DFT results

formula; symmetry; case; method; result
yttrium titanium nitride (Y5TiN4); C2/m, monoclinic; -; DFT-r2SCAN; formation energy from the elements -1.4 eV per atom
α-HgS; -; substitutional Sb impurity at the S site; the study of a defect (r²SCAN+rVV10, against HSE06's band edges); defect formation energy at mid-gap under the most favorable growth conditions 1.08 eV